Crystal  Symmetry  Theory  Remark  Formation energy [eV per atom]
KNaTe  P-62m, No. 189  BEEF-vdW  -  -1.02
Pb2HgSnTe4  R3m  vdW-DF-C09  doubtful: it includes the strain energy of another functional's geometry  -0.28
CaGa3Al  I4mm, No. 107  r2SCAN meta-GGA  -  -0.37
La6BiO12  R-3, No. 148  DFT (PBEsol)  -  -2.95
CsSnBr3  R-3c, No. 167  r²SCAN+rVV10  -  -1.54
HfVGe4  C2/m  DFT (PBEsol)  -  -0.28
Mg2Au4Se3S5  P1, No. 1  optPBE-vdW  doubtful: it includes the strain energy of another functional's geometry  -0.45
In3GaSe4  R3m, No. 160  TPSS  doubtful: it includes the strain energy of another functional's geometry  -0.51
Ba2SrCa7Cd2  I4mm  r2SCAN meta-GGA  -  -0.10
NaGaIn2I6  R-3, No. 148  HSE06 hybrid DFT  -  -0.70
Ba4RhAsCl2  P2/m, No. 10  r²SCAN+D3(BJ)  -  -1.65
SrBi2HfO6  R3, No. 146  SevenNet-l3i5 (machine-learned potential)  -  -2.24
SnCdSeTe  Pmn21, No. 31  r²SCAN+rVV10  -  -0.42
YKSTe  R3m, No. 160  MACE-MPA-0 (machine-learned potential)  -  -1.60
ZrTa2Ru  P4mm, No. 99  DFT-LDA  -  -0.24
CaSb2SnO6  R3, No. 146  DFT (PBEsol)  -  -1.76